DFT results

formula, symmetry, case, theory, mean nearest-neighbor separation [Å], slab thickness d between the centres of the outermost atoms [Å], minimum nearest-neighbour distance [Å]
Na₂CdPb (110), F4̄3m, 8.0 Å thick layer, DFT-PBE, 3.170, 7.126, 3.040